Simulation summary

At the r2SCAN level, KNa2PO4 in I-42m shows a calculated minimum direct energy gap of 5.32 eV.
According to r²SCAN+rVV10, MgAl2Se2S2 in R-3m has a calculated minimum direct energy gap of 2.44 eV.